Simulation summary

Task: estimate the r2SCAN + harmonic transition-state theory result for a threefold-coordinated Si atom with one dangling bond and three O neighbours, near the interface between SiO2 and Si(001) (3.1 Å into the amorphous SiO2 from interface 1, total charge 0, reaction: Si• + HF → Si-F + H) (remark: one path at one site in one model; the products have a lower arrangement; only H's modes are counted, with one too many at the saddle; no tunnelling; not checked against measurements).
Answer: deuterium kinetic isotope effect (kH/kD) for the backward reaction at 125 °C 0.6 and deuterium kinetic isotope effect (kH/kD) for the backward reaction at 400 °C 0.8